{"formula": "Al1 C1 Ti2", "sg": "P6_3/mmc", "case": "O bound to the Al vacancy", "xc": "r2SCAN+rVV10 on rescaled r2SCAN geometries", "remark": "not checked against measurements", "log10 of the vacancy concentration per host atom required to trap 50% of the O at 100 °C": -8.2, "log10 of the vacancy concentration per host atom required to trap 50% of the O at 400 °C": -5.0, "log10 of the vacancy concentration per host atom required to trap 50% of the O at 800 °C": -3.5}
{"formula": "near-surface H out-diffusion in Ir(111)", "case": "1.7 H/nm², most stable site at 2.15–4.3 Å depth → most stable site at depth ≤ 2.15 Å", "xc": "r2SCAN+rVV10 on rescaled rev-vdW-DF2 geometries", "overall ΔE‡ (no ZPE correction) [eV]": 0.47}
{"formula": "diamond cubic Si", "sg": "Fd-3m", "case": "interstitial Au, charge +1, no free-carrier scattering, 1e20 defects/cm³", "xc": "HSE06 (partly with r2SCAN force constants) + T-matrix and Boltzmann transport", "remark": "the same calculation in r2SCAN missed its lab check on dopants that give free carriers; from a small supercell, whose images affect the defect strongly; rough, as an atom is too loosely held to be harmonic", "mean phonon relaxation rate due to defect scattering at 1 THz [ns⁻¹]": 1.7, "mean phonon relaxation rate due to defect scattering at 1.5 THz [ns⁻¹]": 27, "mean phonon relaxation rate due to defect scattering at 2 THz [ns⁻¹]": 610, "mean phonon relaxation rate due to defect scattering at 3 THz [ns⁻¹]": 46, "mean phonon relaxation rate due to defect scattering at 4 THz [ns⁻¹]": 130, "mean phonon relaxation rate due to defect scattering at 6 THz [ns⁻¹]": 120}
{"formula": "gas-phase dissociation GaMeI2⁺ → GaMeI⁺ + I", "xc": "ωB97M-V//ωB97X-D3(BJ)", "remark": "not checked against measurements", "E_diss at 0 K [eV]": 0.71}
{"formula": "extra Sn atom in fluorosilicate glass (SiOF) with 7% F", "case": "mean over the most stable site of each cell", "xc": "HSE06 on r2SCAN geometries", "remark": "not checked against measurements; the glass is a bond-switching model", "double donor level (+2/+1) above Ev [eV]": 3.16, "donor level (+1/0) above Ev [eV]": 4.75}
{"formula": "RuCp2 adsorbed on fluorinated rutile TiO2(110), with 5.2 terminal F and 5.2 bridging F per nm²", "case": "coverage 0.87 × 10¹⁴ cm⁻², molecular state", "xc": "r2SCAN+rVV10", "remark": "not checked against measurements; the gap nearly closes, so it's sensitive to the cell and method; depends on the slab's thickness; the surface is metastable, as it has a lower form", "adsorption energy (negative if bound) [eV]": -1.03}
{"formula": "amorphous InGaZnO4", "case": "O atom (bonded to 1 Ga and 2 Zn; 3.88 Å from the defect) at an O vacancy holding one H (charge -1; as H on metal; the missing O was bonded to 1 In and 3 Zn; nearest metals In at 1.4 Å, Zn at 2.2 Å, Zn at 2.4 Å, Zn at 3.0 Å and In at 3.2 Å)", "xc": "HSE06 on r2SCAN geometries", "remark": "such values missed their lab check; a learned potential made the glass; metals trap two of the electrons, and in HSE06 such forms are almost never as stable as charge +1; includes a lasting rearrangement of the glass", "¹⁷O quadrupolar coupling constant C_Q [MHz]": 4.93}
{"formula": "dissociative ionization of gaseous CuHCl into CuH + Cl⁺ + 2 e⁻ by electron impact", "xc": "ωB97M-V//ωB97X-D3(BJ)", "remark": "not checked against measurements; the double hybrid and the other functionals disagree", "thermochemical threshold at 0 K [eV]": 15.49}